Formula  Space group  Case  Method  Remark  Result
polar orthorhombic ZrO2 (space group 29) with cation-site Sr at 3.12% and compensating O vacancies on 1.56% of the O sublattice  -  single-domain (111) epitaxial film at -3% in-plane biaxial strain, single Zr31SrO63 SQS, 1 ∥ long axis, 3 ∥ polarization defined relative to the fluorite phase  r2SCAN+rVV10  not checked against measurements  elastic stiffness coefficient c11 (Voigt notation) 413 GPa; elastic stiffness coefficient c22 (Voigt notation) 365 GPa; elastic stiffness coefficient c33 (Voigt notation) 334 GPa; elastic stiffness coefficient c23 (Voigt notation) 113 GPa; elastic stiffness coefficient c13 (Voigt notation) 131 GPa; elastic stiffness coefficient c12 (Voigt notation) 174 GPa
4H-SiC  P63mc  vacancy of Si next to interstitial H, 4H polytype, charge -2, C1 but nearly Cs symmetry  HSE06 at r2SCAN's lattice  -  H-C bond distance at the defect site 1.101 Å
dissociation of adsorbed NbCl3 into NbCl2* and Cl* on Si-terminated NbSi2(10-12)  -  -  RPBE//rev-vdW-DF2  the surface itself rearranges  intrinsic activation energy of the surface step, from the adsorbed reactant 0.41 eV
amorphous Si3N4 slab terminated by F (4.3 per nm²) and NH (4.3 per nm²)  -  reaction Ru(tmm)(CO)3 → Ru(tmm)(CO)2* + CO (Ru(tmm)(CO)3 = tricarbonyl(trimethylenemethane)ruthenium), 1.16 nm² surface unit cell  HSE06-D3(BJ)//r2SCAN+rVV10  not checked against measurements; its edge-sharing tetrahedra may be unusually reactive; one patch of a glass that a learned potential made; the slab has a lower form  reaction energy to the adsorbed products, relative to the separated reactants 0.51 eV; reaction energy from the separated reactants to the separated products 0.72 eV; energy required to desorb the gaseous product 0.21 eV
gas-phase reaction Hf(OMe)4 + H2O → Hf(OH)(OMe)3 + MeOH  -  -  PBE0-D3(BJ)  not checked against measurements  reaction enthalpy change, ΔH_rxn (298 K) 9.2 kJ mol⁻¹; entropy of reaction at 298 K and 1 bar 49 J/(mol K)
zinc blende Si0.5Ge0.5  -  substitutional Hg impurity at the Si site, ordered compound, not a random alloy, M_tot(q = 0) = 2 μB, M_tot(q = -1) = 1 μB  r2SCAN meta-GGA  the spin is unsure; the carrier changes its orbital on the way; such barriers missed their lab check, and real ones can be far lower  Marcus activation energy for electron capture by the defect in charge state 0 1.26 eV; Marcus barrier height for hole trapping at the defect with charge -1 0.26 eV
a-InGaZnO4 cooled at a rate of 3 × 10¹² K/s  -  Zn atom (neighbours O at 1.90, 1.92, 1.95 and 2.12 Å; nearest metal Zn at 2.82 Å; 2.53 Å from the defect) at interstitial H (charge +1; as a hydroxyl; nearest metals Zn at 2.4 Å, Zn at 2.5 Å, In at 2.6 Å, Ga at 2.9 Å and In at 3.0 Å)  r2SCAN meta-GGA  not checked against measurements; a learned potential made the glass; includes a lasting rearrangement of the glass; without the cell's charged background, about 0.2 eV higher per unit of positive charge; with the core hole its sign may differ  initial-state ΔBE(Zn 1s) vs. the Zn mean in the defect-free film 0.30 eV; Zn 1s binding energy shift without final-state effects, relative to the same atom in the absence of the defect 0.32 eV
amorphous Al2O3 with 7.2 OH per nm²  -  reaction MoCl5 → MoCl4* + Cl* at a full inhibitor layer of CF3C2H4SH (bound by CF3C2H4SH + OH* → C3H4SF3* + H2O; 2.7 per nm²), less one molecule per cell,, 1.11 nm² cell  rev-vdW-DF2//r2SCAN+rVV10  not checked against measurements; a product has no bond to the surface, and might desorb; one patch of a glass that a learned potential made; other bonds change too; the slab has a lower form  reaction energy to the adsorbed products, relative to the separated reactants -2.01 eV
reaction IrCp(CO)2* → Ir(cyclo[CCHCHCHCH])(CO)2* + H* on Si-terminated IrSi(011) (axes b < a < c)  -  -  RPBE//rev-vdW-DF2  -  intrinsic activation energy of the surface step, from the adsorbed reactant 0.57 eV; apparent activation energy relative to the gas-phase reactant 0.24 eV
clean Ge(001)-(2×1) surface  -  reaction Ge2H6(g) → Ge2H5* + H* (dissociative adsorption) at neighbouring atoms of two dimers in one row (bare Ge and bare Ge), surface cell area 2.56 nm²  transition-state theory on rev-vdW-DF2//r2SCAN+rVV10  r2SCAN+rVV10 missed its lab check on barriers  log10 of the number of barrier crossings per second per free site from the gas at 1 Torr, 300 °C 0.9; log10 of the number of barrier crossings per second per free site from the gas at 1 Torr, 400 °C 0.9; log10 of the number of barrier crossings per second per free site from the gas at 1 Torr, 500 °C 0.9; common logarithm of the rate constant in s⁻¹ for the adsorbed reactant to cross the barrier at 300 °C 7.8; common logarithm of the rate constant in s⁻¹ for the adsorbed reactant to cross the barrier at 400 °C 8.3; common logarithm of the rate constant in s⁻¹ for the adsorbed reactant to cross the barrier at 500 °C 8.7
substrate-free ZrO2 film with a thickness of 8 cation layers, cut parallel to the (110) plane of the polar Pca21 crystal  -  c-axis polarization, 1 NH3 added to each side of the slab, in-plane cell area 37 Å²  PBEsol on r2SCAN+rVV10 geometries  not checked against measurements  surface formation energy (mean of both faces, relative to the crystal and free NH3 at 0 K) 1.0 J/m^2; energy measured from the monoclinic (P21/c) bulk and a reservoir of free NH3 at 0 K 330.8 meV per cation; E(parent bulk) − E(monoclinic P21/c bulk) 52.3 meV per cation; average adsorption energy E_ads per NH3 molecule, referenced to the clean slab (negative if favourable) -1.313 eV
single adatom of Cu on Ru(0001) with one quarter of its top-layer sites taken by Zn  -  -  DFT (PBEsol)  not checked against measurements; the added element's arrangement is assumed  lowest hopping diffusion barrier 0.352 eV
h-BN  -  Ar interstitial defect  DD-RSH-CAM  a lower state may be missing; this method missed its lab check  single stable charge state of the dopant 0.00 e
the aqueous reaction CH3C(O)OOH + Si(GeH3)3(SiH2OH) → CH3COOH + Si(GeH3)3(OSiH2OH)  -  undissociated molecules at 1 mol/L in pure water, no explicit solvent  LC-ωPBE-D3(BJ)/SMD//B3LYP-D4  checked against only a few measurements  reaction free energy at 25 °C -496.0 kJ mol⁻¹
gaseous PdCp(allyl)⁺  -  doublet, cation of: (allyl)(cyclopentadienyl)palladium  ωB97X-D3(BJ)  -  ZPE 4.238 eV
Σ27 (115)[1-10] symmetric tilt grain boundary in bcc W  -  -  r2SCAN meta-GGA  not checked against measurements  interfacial work of separation 5.34 J/m^2
Al/Co-terminated CoAl(110) with one Al atom 2.1 Å below the surface replaced by Zn  -  -  BEEF-vdW on rescaled rev-vdW-DF2 geometries  the same calculation in rev-vdW-DF2 missed its lab check on pure metals; run without spin, though it may be magnetic  formation energy of substitutional Zn on the Al site (referenced to the elemental solids) 1.31 eV; E_seg (vs. equivalent site 4.1 Å deep, negative when this site is preferred) 0.07 eV
strontium- and titanium-codoped wurtzite AlN, with 25% and 25% of cation sites occupied, respectively  -  unstressed, disorder represented by a single Al24Sr12Ti12N48 quasirandom cell  r2SCAN meta-GGA  -  static dielectric constant perpendicular to c at fixed strain 12.20; static dielectric constant along c at fixed strain 14.64
gas-phase dissociative ionization e⁻ + iPr-amd → (CH3)2CHNC(CH3)NC(CH3)2⁺ + H + 2 e⁻  -  parent molecule: the neutral radical of the N,N'-diisopropylacetamidinato ligand  PBE0-D3(BJ)//ωB97X-D3(BJ)  not checked against measurements  reaction threshold energy from thermochemistry at 0 K 8.96 eV
aqueous conversion of [TiO(C2H3O2)(H2O)4]⁺ (distorted pentagonal bipyramidal, singlet, ligand bound by 2 carboxyl O) to [TiO(C2H4O2)(OH)(H2O)3]⁺ (octahedral, singlet, ligand bound by 1 carboxyl O, protonated at carboxyl O)  -  balanced by liquid water; ligand, in any protonation state: acetate  PBE0-D3(BJ)/SMD//B3LYP-D4 with no outer waters  not checked against measurements  standard ΔG at 25 °C 0.4 kJ mol⁻¹
amorphous In-Zn oxide (In:Zn = 1:2)  -  O atom (bonded to 3 In and 1 Zn; 3.77 Å from the defect) at an O vacancy holding two H (charge 0; as two H on metals; the missing O was bonded to 4 In; nearest metals In at 2.3 Å, In at 2.6 Å, In at 2.6 Å, In at 2.8 Å and Zn at 3.0 Å)  r2SCAN meta-GGA  not checked against measurements; a learned potential made the glass; with the core hole its sign may differ  initial-state ΔBE(O 1s) vs. the O mean in the defect-free film -0.03 eV; O 1s binding energy shift without final-state effects, relative to the same atom in the absence of the defect -0.05 eV
polar orthorhombic (Pca21) HfO2 with Ce on 12.5% of the cation sites, with the dopants clustered on neighbouring sites  -  stress-free, Hf28Ce4O64 cell  r2SCAN meta-GGA  -  a 5.286 Å; unit-cell edge b 5.087 Å; c 5.120 Å
wurtzite AlN with Mg on 16.7% of the cation sites and Si on 16.7% of the cation sites  -  stress-free, one quasi-random Al32Mg8Si8N48 cell  HSE06 hybrid DFT  this method missed its lab check  calculated band gap Eg (counting any defect levels) 4.3 eV
the aqueous cleavage of the Si-N bond of Si(NH2)F2-NHSiH3 (a cluster model of silicon nitride) by acid hydrolysis with H3O⁺  -  3 further explicit waters, etchant at 1 mol/L, associative path  DLPNO-CCSD(T)/CBS//B3LYP-D4 plus ωB97M-V/SMD solvation  this method missed its lab check  complexation free energy at 25 °C (reactant complex minus separated reactants) 28.8 kJ mol⁻¹; G(TS1) − G(separated reactants) for Si–O formation at 25 °C 35.1 kJ mol⁻¹; ΔG of the first intermediate (adduct) vs. separated reactants at 25 °C -8.0 kJ mol⁻¹; Gibbs free energy of the second intermediate (adduct) relative to the separated reactants at 25 °C -4.6 kJ mol⁻¹; Gibbs free energy of TS3 (2 H transfers) relative to the separated reactants at 25 °C 3.7 kJ mol⁻¹; Int3 adduct free energy vs. free reactants (25 °C) -39.2 kJ mol⁻¹
hydroxylated monoclinic HfO2(-111), with 2.3 terminal OH and 2.3 bridging OH per nm²  -  band of the bend of OH bonded to two Hf (mixed with the Hf-O stretch of OH bonded to two Hf; the 4th highest in wavenumber of 5 such; one mode per cell) at the reacting site after the step O-H* + HfCl4 → O-HfCl3* + HCl, 1.3 nm² cell  r2SCAN+rVV10  not checked against measurements; the product may have lower forms; less sure, as it couples to atoms that were held  IR intensity per cell with the field normal to the surface 0.2 km/mol
adsorbed K atom (K_ad) on free-standing monolayer 1T-HfS2  -  -  HSE06 hybrid DFT  -  preferred charge state when the Fermi level lies at the middle of the band gap 1 e; most positive thermodynamically stable charge 1 e; lowest accessible stable charge state q 0.00 e
MoP  P-6m2  free-standing 1.12 nm thick (10-10) film, 8 atomic layers, unlike faces with the top one P-terminated, with 9.7 N atoms/nm² adsorbed in an ordered layer on the top face  r2SCAN meta-GGA  the adsorbed layer is unstable against desorbing as molecules  perpendicular offset Δz of N above the highest-lying atom of the film 0.73 Å; shortest N–P adsorbate–substrate distance 1.75 Å
NiSi  Pnma  freestanding [001]-oriented nanowire, 0.57 nm in diameter,, longitudinal transport at 300 K, one 12-atom Ni6Si6 unit per period  r2SCAN meta-GGA  not checked against measurements; partly reconstructed from the ideal cut; magnetic here, unlike the bulk, perhaps spuriously; functionals differ widely on its moments; its moments gain little, and may vanish with more k-points  ballistic conductance Gb 1.13 G₀; ballistic Landauer conductance per cross-sectional area G/A 0.343 ×10¹⁵ S/m²; ballistic conductance per unit area relative to bulk 0.682; conductivity relative to bulk at the same constant relaxation time 0.285; majority-spin ballistic conductance fraction G_maj/(G_maj + G_min) 55 %
isolated Ru adatom on 2 ML of pseudomorphic Ru on Pt(111)  -  -  DFT (PBEsol)  the same calculation in r2SCAN+rVV10 missed its lab check on metal adatoms; the added element's arrangement is assumed  ΔE_ads from the free atom (negative = exothermic) -6.367 eV
wurtzite GaN  -  substitutional Si impurity at the N site, spin-polarized, total moment 0 μB at charge state +3 and 1 μB at charge state +2  HSE06 hybrid DFT  it has rearranged away from the named sites; one charge is never the lowest (negative U); the same atoms are lower as another defect; such values missed their lab check  full width at half maximum of the emission band at 0 K for electron capture at charge +3 0.37 eV; photoluminescence linewidth at 0 K for recombination of a valence-band hole with the defect in charge state +2 0.36 eV
Al  Fm-3m  decohesion at a (111) layer of arsenic atoms substituting for aluminum, As coverage 3.63 atoms nm⁻² or 1 per 4 primitive 1×1 cells, no net cell charge, cleavage through a 2.30 Å interlayer gap, As on the relaxed free surface after separation  r2SCAN meta-GGA  -  Bader charge on As -1.81 e; minimum As-Al distance 2.488 Å; signed perpendicular distance Δz of As above the outermost atom of the host 0.53 Å
AlN(10-10), with one NH2 on each top Al and one H on each top N  -  reaction N-H* + SiMe3(NMe2) → N-SiMe3* + HNMe2 (first ligand exchange), 0.93 nm² cell  RPBE//r2SCAN+rVV10  r2SCAN+rVV10 missed its lab check on barriers  activation barrier from the adsorbed state 2.27 eV; apparent activation energy (TS relative to the separated reactants) 2.63 eV; reverse barrier from the adsorbed products 1.95 eV; overall energy barrier including desorption (largest rise from any state to a later one) 2.63 eV